Calculated properties

Crystal  Space group  Functional  Calculated widest gap near the Fermi level [eV]  Calculated gap between filled and empty levels [eV]
WMoSTe<sub>3</sub>  Cm  HSE06  0.586  0.586